the aqueous oxidation of the Si-Si bond of SiH2-SiH2 in the ring SiH2(SiH2)3 (a cluster model of amorphous silicon) by HO2⁻, 3 further explicit waters, etchant at 1 mol/L, multistep oxidation by LC-ωPBE-D3(BJ)/SMD//B3LYP-D4 (remark: this method missed its lab check) -> G_rel of the reactant complex (RC) at 25 °C, with the infinitely separated reactants set to zero 20.5 kJ/mol, Gibbs free energy of the first transition state (Si-O bond formation) relative to the separated reactants at 25 °C 28.7 kJ/mol, Gibbs free energy of the first intermediate (bond intact) relative to the separated reactants at 25 °C 16.3 kJ/mol, G(TS2) − G(separated reactants) for the Si–Si bond-breaking step at 25 °C 29.7 kJ/mol, relative Gibbs free energy of intermediate 2 at 25 °C (bond broken and not replaced, separated reactants = 0) 7.5 kJ/mol, Gibbs energy of the third transition state relative to the separated reactants (Si-O forms and O-O breaks, 25 °C) 57.0 kJ/mol
aqueous-phase reaction of H₃PO₄ with Si(SiH₃)₂(OH)-SiH₃ (Si cluster model) that breaks the Si-Si bond, 3 further explicit waters, etchant at 1 mol/L, direct path with no adduct by LC-ωPBE-D3(BJ)/SMD//B3LYP-D4 (remark: this method missed its lab check) -> G_rel of the reactant complex (RC) at 25 °C, with the infinitely separated reactants set to zero 19.1 kJ/mol, Gibbs energy of the transition state relative to the separated reactants (Si-O forms, Si-Si breaks and H transfer, 25 °C) 135.1 kJ/mol, product-complex free energy at 25 °C, referenced to the free reactants -67.8 kJ/mol
the aqueous oxidation of the Ge-H bond of Ge(GeH3)2(SiH3)-H (a cluster model of SiGe) by H2O2, 3 further explicit waters, etchant at 1 mol/L, one-step oxidation by LC-ωPBE-D3(BJ)/SMD//B3LYP-D4 (remark: this method missed its lab check) -> G_rel of the reactant complex (RC) at 25 °C, with the infinitely separated reactants set to zero 24.8 kJ/mol, relative Gibbs free energy of the TS (separated reactants = 0, 25 °C, forms Ge-O and H-O, breaks Ge-H and O-O, transfers 4 H) 178.1 kJ/mol, product-complex free energy at 25 °C, referenced to the free reactants -330.8 kJ/mol
rupture of the Si–N linkage of Si(NH₂)(OH)₂–NHSiH₃ (a molecular model of silicon nitride) on reaction with the F⁻ ion in water, 3 further explicit waters, etchant at 1 mol/L, associative path by DLPNO-CCSD(T)/CBS//B3LYP-D4 plus ωB97M-V/SMD solvation (remark: this method missed its lab check) -> G_rel of the reactant complex (RC) at 25 °C, with the infinitely separated reactants set to zero 25.9 kJ/mol, Gibbs free energy of the first transition state (Si-F bond formation) relative to the separated reactants at 25 °C 47.6 kJ/mol, G_rel of the 1st intermediate (adduct, T = 25 °C, referenced to separated reactants) 35.1 kJ/mol, relative free energy of the second transition structure (H transfer) at 25 °C, with the sum of the isolated reactants set to zero 72.7 kJ/mol, G(INT2, adduct) − G(separated reactants) at 25 °C 61.9 kJ/mol, Gibbs free energy of TS3 (H transfer) relative to the separated reactants at 25 °C 69.9 kJ/mol
reaction of the HF₂⁻ anion with Y(OH)F(H₂O)–OY(OH)₂(H₂O) (model compound for Y₂O₃) that cleaves the Y–O linkage in water, 3 further explicit waters, etchant at 1 mol/L, a path on which the metal first binds the new group by ωB97M-V/C-PCM//B3LYP-D4 (remark: this method missed its lab check; includes the metal's uptake of water; the metal may hold too few waters; forms with a further bridge, which can be much lower, were left out) -> G_rel of the reactant complex (RC) at 25 °C, with the infinitely separated reactants set to zero -137.3 kJ/mol, Gibbs free energy of the first transition state (Y-F bond formation) relative to the separated reactants at 25 °C -117.5 kJ/mol, relative Gibbs energy of intermediate 1 (bond intact, new group other than H2O on the metal center, 25 °C, separated reactants = 0) -172.5 kJ/mol, Gibbs energy at 25 °C of the second transition state, where the yttrium–fluorine bond forms, referenced to infinitely separated reactants -126.1 kJ/mol, relative Gibbs energy ΔG of INT2 (bond uncleaved, incoming non-water group bound to the metal, 25 °C, separated reactants as zero) -194.0 kJ/mol, product-complex free energy at 25 °C, referenced to the free reactants -124.0 kJ/mol
splitting of the Ge-H bond of the SiGe model compound Ge(SiH₃)F₂-H by the F⁻ anion in water, 3 further explicit waters, etchant at 1 mol/L, associative path by PBE0-D3(BJ)/SMD//B3LYP-D4 (remark: this method missed its lab check) -> G_rel of the reactant complex (RC) at 25 °C, with the infinitely separated reactants set to zero 38.1 kJ/mol, ΔG(INT) vs. separated reactants (adduct, 25 °C) 11.5 kJ/mol, Gibbs energy of the second transition state relative to the separated reactants (Ge-O forms, Ge-H breaks and 3 H transfers, 25 °C) 131.2 kJ/mol, product-complex free energy at 25 °C, referenced to the free reactants -16.3 kJ/mol
SiH₂(SiH₃)-SiH₃ + H2O (aqueous Si–Si cleavage assisted by H2NCH2CH2NH2, Si cluster model), 3 further explicit waters, etchant at 1 mol/L, associative path by PBE0-D3(BJ)/SMD//B3LYP-D4 (remark: this method missed its lab check) -> G_rel of the reactant complex (RC) at 25 °C, with the infinitely separated reactants set to zero 22.5 kJ/mol, first transition-state free energy with respect to infinitely separated reactants (silicon–oxygen bond formation and hydrogen transfer, 25 °C) 67.6 kJ/mol, G_rel of the 1st intermediate (adduct, T = 25 °C, referenced to separated reactants) 57.6 kJ/mol, G(TS2) − G(separated reactants) for the Si–Si bond-breaking step at 25 °C 72.7 kJ/mol, G(INT2) − G(separated reactants) at 25 °C (bond broken, new group on the center) 61.4 kJ/mol, ΔG(isolated reactants → IM3) at 25 °C (bond broken and new group on the center in IM3) 59.9 kJ/mol
reaction of HF(aq) with the low-k SiOCH model cluster Si(CH₃)(OH)₂-OSiH₃ that cleaves the Si–O bond, 3 further explicit waters, etchant at 1 mol/L, associative path by PBE0-D3(BJ)/SMD//B3LYP-D4 (remark: this method missed its lab check) -> G_rel of the reactant complex (RC) at 25 °C, with the infinitely separated reactants set to zero 11.6 kJ/mol, first transition-state free energy with respect to infinitely separated reactants (silicon–fluorine bond formation and hydrogen transfer, 25 °C) 73.4 kJ/mol, G_rel of the 1st intermediate (adduct, T = 25 °C, referenced to separated reactants) 62.7 kJ/mol, G(INT2, adduct) − G(separated reactants) at 25 °C 50.4 kJ/mol, product-complex free energy at 25 °C, referenced to the free reactants 7.0 kJ/mol